Computed values

monoclinic Gd$_2$MoO$_6$; Meep, on r²SCAN+U with the gap of HSE06; polarization extinction ratio (PER) of the wire grid at 365 nm 0.1 dB; TM transmittance of the wire-grid polarizer at 365 nm 96 %
Cu$_2$HgO$_4$ (P2$_1$/c); Meep, on r²SCAN with the gap of HSE06; polarization extinction ratio (PER) of the wire grid at 365 nm 16.8 dB; TM transmittance of the wire-grid polarizer at 365 nm 69 %
AsGe$_2$La$_6$Te$_3$ (C2/m); Meep, on r²SCAN+rVV10; polarization extinction ratio (PER) of the wire grid at 365 nm 18.9 dB; TM transmittance of the wire-grid polarizer at 365 nm 69 %
CoFeGaV (F$\bar{4}$3m); Meep, on r²SCAN; polarization extinction ratio (PER) of the wire grid at 365 nm 33.5 dB; TM transmittance of the wire-grid polarizer at 365 nm 68 %
SbZr$_3$ (I$\bar{4}$), gap: HSE06, wavelength: 365, period: 100, width: 30, height: 150; an index that was given by hand (remark: with an index that was given by hand); polarization extinction ratio (PER) of the wire grid at 365 nm 25.1 dB; TM transmittance of the wire-grid polarizer at 365 nm 66 %; index of refraction of the film at 365 nm 1.99; imaginary part of the film's refractive index at 365 nm 2.64
Sc3Hf5N8 (R-3m); Meep, on r²SCAN; polarization extinction ratio (PER) of the wire grid at 365 nm 4.4 dB; TM transmittance of the wire-grid polarizer at 365 nm 75 %
Al$_2$MnSi (P4$_2$/mnm); Meep, on r²SCAN with the gap of HSE06; polarization extinction ratio (PER) of the wire grid at 365 nm 41.6 dB; TM transmittance of the wire-grid polarizer at 365 nm 61 %
Ag$_2$In$_5$Na (Immm); Meep, on r²SCAN; polarization extinction ratio (PER) of the wire grid at 365 nm 23.3 dB; TM transmittance of the wire-grid polarizer at 365 nm 73 %
Dy3TlS (Pnma); Meep, on r²SCAN; polarization extinction ratio (PER) of the wire grid at 365 nm 16.8 dB; TM transmittance of the wire-grid polarizer at 365 nm 64 %
Ge$_6$MgMn$_6$ (Cmmm), gap: HSE06, wavelength: 365, period: 100, width: 30, height: 150; Meep, on r²SCAN; polarization extinction ratio (PER) of the wire grid at 365 nm 32.6 dB; TM transmittance of the wire-grid polarizer at 365 nm 65 %
LaPd7Cu5 (Imm2); Meep, on r²SCAN; polarization extinction ratio (PER) of the wire grid at 365 nm 29.4 dB; TM transmittance of the wire-grid polarizer at 365 nm 67 %
Mn2Co3Si (P-3m1); Meep, on r²SCAN; polarization extinction ratio (PER) of the wire grid at 365 nm 38.5 dB; TM transmittance of the wire-grid polarizer at 365 nm 66 %
Bi$_2$Hg (P$\bar{3}$m1), gap: HSE06, wavelength: 365, period: 100, width: 30, height: 150; Meep, on PBEsol; polarization extinction ratio (PER) of the wire grid at 365 nm 21.4 dB; TM transmittance of the wire-grid polarizer at 365 nm 82 %
AlLa$_5$Te$_4$ (I4/m); Meep, on r²SCAN; polarization extinction ratio (PER) of the wire grid at 365 nm 14.5 dB; TM transmittance of the wire-grid polarizer at 365 nm 73 %
Fe$_3$GaSi$_2$ (P6/mmm); Meep, on r²SCAN; polarization extinction ratio (PER) of the wire grid at 365 nm 24.3 dB; TM transmittance of the wire-grid polarizer at 365 nm 66 %
Nb2OsB2 (P4/mnc); Meep, on r²SCAN; polarization extinction ratio (PER) of the wire grid at 365 nm 42.7 dB; TM transmittance of the wire-grid polarizer at 365 nm 62 %
B$_3$FeMn (Cmcm); Meep, on r²SCAN; polarization extinction ratio (PER) of the wire grid at 365 nm 26.3 dB; TM transmittance of the wire-grid polarizer at 365 nm 65 %
BaCr$_2$O$_4$ (Pmmn); Meep, on r²SCAN with the gap of HSE06; polarization extinction ratio (PER) of the wire grid at 365 nm 0.0 dB; TM transmittance of the wire-grid polarizer at 365 nm 96 %
CaGe$_2$N$_2$Sr$_2$ (P2$_1$/m); Meep, on r²SCAN; polarization extinction ratio (PER) of the wire grid at 365 nm 16.9 dB; TM transmittance of the wire-grid polarizer at 365 nm 70 %
Ca$_2$O$_8$V$_3$ (C2/m); Meep, on r²SCAN+U with the gap of HSE06; polarization extinction ratio (PER) of the wire grid at 365 nm 3.6 dB; TM transmittance of the wire-grid polarizer at 365 nm 85 %
Dy5Sb2 (Cmcm); Meep, on r²SCAN; polarization extinction ratio (PER) of the wire grid at 365 nm 24.9 dB; TM transmittance of the wire-grid polarizer at 365 nm 66 %
Nd2Cu2Hg (P4/mbm); Meep, on r²SCAN; polarization extinction ratio (PER) of the wire grid at 365 nm 28.6 dB; TM transmittance of the wire-grid polarizer at 365 nm 66 %
GaHf$_4$N$_2$ (Cmcm); Meep, on r²SCAN; polarization extinction ratio (PER) of the wire grid at 365 nm 27.6 dB; TM transmittance of the wire-grid polarizer at 365 nm 65 %
Ni$_4$ScSn (F$\bar{4}$3m); Meep, on r²SCAN; polarization extinction ratio (PER) of the wire grid at 365 nm 28.9 dB; TM transmittance of the wire-grid polarizer at 365 nm 67 %
GdPd2Si (Pnma); Meep, on r²SCAN; polarization extinction ratio (PER) of the wire grid at 365 nm 25.1 dB; TM transmittance of the wire-grid polarizer at 365 nm 65 %
TiVO3 (R3c), gap: own, wavelength: 365, period: 100, width: 30, height: 150; Meep, on r²SCAN; polarization extinction ratio (PER) of the wire grid at 365 nm 4.7 dB; TM transmittance of the wire-grid polarizer at 365 nm 82 %
HfN$_4$Y$_3$ (C2/m); Meep, on r²SCAN; polarization extinction ratio (PER) of the wire grid at 365 nm 11.5 dB; TM transmittance of the wire-grid polarizer at 365 nm 76 %
Zr8C4N3 (C2/m); Meep, on r²SCAN; polarization extinction ratio (PER) of the wire grid at 365 nm 19.2 dB; TM transmittance of the wire-grid polarizer at 365 nm 67 %
Ta2VO6 (P42/mnm); Meep, on r²SCAN with the gap of HSE06; polarization extinction ratio (PER) of the wire grid at 365 nm 4.5 dB; TM transmittance of the wire-grid polarizer at 365 nm 69 %
B$_4$ScTi (P6/mmm); Meep, on r²SCAN; polarization extinction ratio (PER) of the wire grid at 365 nm 27.9 dB; TM transmittance of the wire-grid polarizer at 365 nm 65 %
MgO$_3$V (Cmcm), gap: own, wavelength: 365, period: 100, width: 30, height: 150; Meep, on r²SCAN+U; polarization extinction ratio (PER) of the wire grid at 365 nm 0.8 dB; TM transmittance of the wire-grid polarizer at 365 nm 93 %
ErV3Co3Sn6 (P6mm), gap: HSE06, wavelength: 365, period: 100, width: 30, height: 150; Meep, on r²SCAN; polarization extinction ratio (PER) of the wire grid at 365 nm 39.3 dB; TM transmittance of the wire-grid polarizer at 365 nm 63 %